Simulation summary

Task: estimate the HSE06 hybrid DFT result for In3Al3As2PBi3 in #8 (remark: doubtful: it includes the strain energy of another functional's geometry).
Answer: energy of mixing from InAlAsBi and InAlPBi in the R3m structure -0.063 meV/atom